First-principles data

r2SCAN predicts that Sc₄Fe₂AlSi₃ (P2₁/m) has a magnetic moment per atom of 0.00 Bohr magnetons per atom.

PBE gives NdRuB₂ (Pnma) (remark: 4f moments left out) a magnetic moment per atom of 0.00 Bohr magnetons per atom.

PBE predicts that NiMn2F6 (P-31m) has an enthalpy of formation of -2.08 eV/atom.

r2SCAN predicts that PrPd₂As₂ (I4/mmm) has an enthalpy of formation of -0.95 eV/atom.